Q: What does r2SCAN give for Zn$_3$Ag$_5$ [P4/mmm, no. 123] (remark: metallic, and in good metals electrons carry most of the heat)?
A: The ratio of bulk to shear moduli (K/G) is 4.89, the speed of sound (longitudinal) is 3.74 km/s, the shear-wave speed c$_s$ is 1.50 km/s, the average sound velocity is 1.70 km/s, the T$_D$ is 201 K and the minimum lattice thermal conductivity κ$_{min}$ is 0.59 W m⁻¹ K⁻¹.

Q: What does r2SCAN give for SnHg$_2$SiP$_4$ [I$\bar{4}$, no. 82]?
A: The ratio of bulk to shear moduli (K/G) is 1.98, the speed of sound (longitudinal) is 4.54 km/s, the shear-wave speed c$_s$ is 2.49 km/s, the average sound velocity is 2.78 km/s, the T$_D$ is 290 K and the minimum lattice thermal conductivity κ$_{min}$ is 0.65 W m⁻¹ K⁻¹.

Task: estimate the r2SCAN result for SrCaAgGa [Amm2] (remark: metallic, and in good metals electrons carry most of the heat).
Answer: ratio of bulk to shear moduli (K/G) 3.29, speed of sound (longitudinal) 3.19 km/s, shear-wave speed c$_s$ 1.48 km/s, average sound velocity 1.67 km/s, T$_D$ 162 K and minimum lattice thermal conductivity κ$_{min}$ 0.36 W m⁻¹ K⁻¹

Q: What does r2SCAN give for Fe3Co [Cmcm] (remark: metallic, and in good metals electrons carry most of the heat)?
A: The ratio of bulk to shear moduli (K/G) is 1.94, the speed of sound (longitudinal) is 6.41 km/s, the shear-wave speed c$_s$ is 3.54 km/s, the average sound velocity is 3.95 km/s, the T$_D$ is 522 K and the minimum lattice thermal conductivity κ$_{min}$ is 1.5 W m⁻¹ K⁻¹.

Q: What does r2SCAN give for Ca4InGa3 [Pmm2] (remark: metallic, and in good metals electrons carry most of the heat)?
A: The ratio of bulk to shear moduli (K/G) is 1.42, the speed of sound (longitudinal) is 4.43 km/s, the shear-wave speed c$_s$ is 2.67 km/s, the average sound velocity is 2.96 km/s, the T$_D$ is 294 K and the minimum lattice thermal conductivity κ$_{min}$ is 0.61 W m⁻¹ K⁻¹.

Task: estimate the r2SCAN result for AuPt$_2$Sr$_3$ [Cmmm, no. 65] (remark: metallic, and in good metals electrons carry most of the heat).
Answer: ratio of bulk to shear moduli (K/G) 2.22, speed of sound (longitudinal) 3.07 km/s, shear-wave speed c$_s$ 1.63 km/s, average sound velocity 1.82 km/s, T$_D$ 184 K and minimum lattice thermal conductivity κ$_{min}$ 0.41 W m⁻¹ K⁻¹

Task: estimate the r2SCAN result for Co$_5$Fe$_2$Si [Pbam, no. 55] (remark: metallic, and in good metals electrons carry most of the heat).
Answer: ratio of bulk to shear moduli (K/G) 2.28, speed of sound (longitudinal) 6.21 km/s, shear-wave speed c$_s$ 3.27 km/s, average sound velocity 3.66 km/s, T$_D$ 490 K and minimum lattice thermal conductivity κ$_{min}$ 1.4 W m⁻¹ K⁻¹

Task: estimate the r2SCAN result for Zn$_6$PtCa$_2$ [P$\bar{3}$m1, no. 164] (remark: metallic, and in good metals electrons carry most of the heat).
Answer: ratio of bulk to shear moduli (K/G) 3.84, speed of sound (longitudinal) 3.83 km/s, shear-wave speed c$_s$ 1.68 km/s, average sound velocity 1.90 km/s, T$_D$ 216 K and minimum lattice thermal conductivity κ$_{min}$ 0.59 W m⁻¹ K⁻¹